DFT results

- Al2SbP (I-42d): HSE06 mean atomic volume 25.8 Å3/atom